Ba4S3Cl [Cmmm, No. 65] by DFT-r2SCAN => average volume per atom 33 Å^3/atom
Li2SrBr4 [C2/m] by AFQMC on cohesion (against r2SCAN+rVV10) => AFQMC correction to E_coh 0.00 eV per atom
Hg3Te2S [P3m1, No. 156], (11-21) surface plane by r2SCAN+rVV10 => surface energy per unit area 0.3 J m⁻²
Sr3La(CN2)2F5 [Cm] by DFT-HSE06 => formation energy from the elements -2.4 eV per atom
Nb4CrSi3 [I4/mcm, No. 140] by PBEsol+DMFT at 600 K with a fixed double counting, paramagnetic => paramagnetic DMFT band gap 0.0 eV, m*/m_band (DMFT) 1.33, γ_DMFT per f.u. 17.4 mJ/(mol K²), largest instantaneous local magnetic moment along one axis from DMFT 2.19 Bohr magnetons, largest long-lived local moment along one axis in paramagnetic DMFT 0.73 Bohr magnetons
NdCoSi3 [I4mm, No. 107] by DFT-r2SCAN => mass density 5.88 g/cm3, formation energy ΔEcp relative to the most competing phases -2 meV per atom, density of states at the Fermi level 0.34 per eV per atom
LaCd3(CN2)2F5 [Cm, No. 8] by G0W0 with the Bethe-Salpeter equation (from r2SCAN) => calculated Eg^opt (G0W0+BSE) 3.76 eV, lowest direct excitonic transition energy from G₀W₀ and the Bethe–Salpeter equation 3.79 eV, calculated Eb of the optical-gap exciton 0.56 eV
Fe2Co2Al [R-3m], double counting: fixed, bands: pbesol, kelvin: 600 by PBEsol+DMFT at 600 K with a fixed double counting => percentage of magnetic-ion-derived states at the poorer edge of the DMFT gap Eg, reported as 0 if Eg is zero or set by a wide band 0.00 %